Compound & Space group & Case & Method & Remark & Substitutional energy [eV] \\
\hline
rock-salt SrO & Fm-3m & Ag substituting for Sr, 1 in 16 & AM05 & doubtful: it includes the strain energy of another functional's geometry & 6.14 \\
Sb4O5Cl2 & P2_1/c & F atom occupying a Cl lattice site, sublattice concentration 1/8 & r2SCAN & - & -1.57 \\
Ni2B (dinickel boride) & I4/mcm & In atom occupying a B lattice site, sublattice concentration 1/8 & r2SCAN & - & 4.05 \\
Ta3RhCo8 & P2/m & Sc substituting for Ta (next to 12 Co), 1 in 6 & PET-OMat-S (machine-learned potential) & - & 0.62 \\
B2 PdCu & - & Re atom occupying a Pd lattice site, sublattice concentration 1/16 & r2SCAN+SOC & doubtful: it includes the strain energy of another functional's geometry & 2.17 \\
ScTi3 & P63/mmc & Hf substituting for Sc, 1 in 6 & WC & doubtful: it includes the strain energy of another functional's geometry & -0.21 \\
Sr2SnO4 (strontium orthostannate) & P4_2/ncm & Au atom occupying a Sn lattice site, sublattice concentration 1/4 & r2SCAN+rVV10 & - & 6.47 \\
alpha-strontium cyanamide & - & Pb atom occupying a Sr lattice site, sublattice concentration 1/8 & r2SCAN & - & 4.21 \\
Y12In3Al & P4/mmm & Tl atom occupying an In lattice site (site 2 of 2), sublattice concentration 1/6 & LDA & doubtful: it includes the strain energy of another functional's geometry & 0.18 \\
PbSe2 (lead diselenide) & I4/mcm & Sb atom occupying a Se lattice site, sublattice concentration 1/16 & PET-OMat-S (machine-learned potential) & - & 0.83 \\
In2Ga2As3Sb & Fmm2 & Si atom occupying a Sb lattice site, sublattice concentration 1/4 & PET-OMat-S+D3(BJ) (machine-learned potential) & - & 0.68 \\
SrMg2Rh2 & I4/mmm & Al atom occupying a Mg lattice site, sublattice concentration 1/10 & PET-MAD-S 1.6 (machine-learned potential) & - & -1.22 \\
Hf2S (dihafnium sulfide) & P6_3/mmc & vanadium atom occupying a Hf lattice site, sublattice concentration 1/16 & HSE06 & - & 0.61 \\
Mg2LaAg & F-43m & Al atom occupying a Mg lattice site (next to 4 Ag and 4 Mg), sublattice concentration 1/16 & PET-OMat-S (machine-learned potential) & - & -0.13 \\
Ta3V7Ge6 & P-62m & C atom occupying a Ge lattice site (next to 2 Ge, 2 Ta and 7 V), sublattice concentration 1/12 & PBEsol & - & 1.76 \\
TiNi3Si8 & C2/m & Al atom occupying a Si lattice site (site 2 of 4), sublattice concentration 1/24 & r2SCAN+SOC & doubtful: it includes the strain energy of another functional's geometry & -0.81 \\